Q: What does PET-OMat-S (machine-learned potential) give for hexagonal Ga1 S1 [P6₃/mmc] (remark: doubtful: it includes the strain energy of another functional's geometry)?
A: The energy per atom referenced to the R-3m structure is 335.8 meV atom⁻¹.

Q: What does revPBE give for beta-LiGaO₂ (remark: doubtful: it includes the strain energy of another functional's geometry)?
A: The energy per atom referenced to the R-3m structure is 2.89 meV atom⁻¹.

Task: estimate the GGA-PBE result for body-centered tetragonal In.
Answer: energy per atom referenced to the R-3m structure -9.56 meV atom⁻¹

Q: What does MACE-MPA-0 (machine-learned potential) give for tetragonal Bi1 Na1 S2 [I4₁/amd]?
A: The energy per atom referenced to the R-3m structure is 26.68 meV atom⁻¹.